Calculated properties

| crystal | space group | case | theory | DOS within ~0.2 eV of E<sub>F</sub> [states/eV per atom] |
|---|---|---|---|---|
| TiGe<sub>2</sub>TaO<sub>6</sub> | Fm-3m, #225 | at 16 GPa | LDA (VWN) | 0.399 |